Computed values

crystal, case, functional, energy change on structural relaxation of the anion after vertical electron attachment [eV]
gaseous Ni(OH)(iPr-amd), "name: (N,N'-diisopropylacetamidinato)(hydroxo)nickel", ωB97M-V//ωB97X-D3(BJ), -0.35